First-principles data

[r²SCAN+U] NaCrSi2O6 [C2/c], at 300 K: lattice thermal conductivity = 9.5 W/(m K), isotopically pure lattice thermal conductivity = 9.5 W/(m K), lattice thermal conductivity in 100 nm grains = 6.2 W/(m K), lattice thermal diffusivity = 3.7 mm²/s, isochoric heat capacity = 2.59 MJ/(m³ K), heat capacity weighted anharmonic linewidth percent of frequency = 1.2